Calculated properties

crystal  space group  functional  static refractive index n(0)  ε∞  refractive index n (λ = 589 nm)  optical anisotropy Δn in the long-wavelength limit  Δn(589 nm)  νd
K3ScV2O8  P-3m1  r²SCAN shifted to the HSE06 gap  1.87  3.50  1.92  0.066  0.069  27